First-principles data

Pt(CH3)3Cp adsorbed on Pt(111); rev-vdW-DF2; shortest C-Pt distance (adsorbate C, surface Pt): 2.14 angstrom; longest Pt-C bond length in the adsorbate: 2.29 angstrom; max. C-C bond length (adsorbate): 1.51 angstrom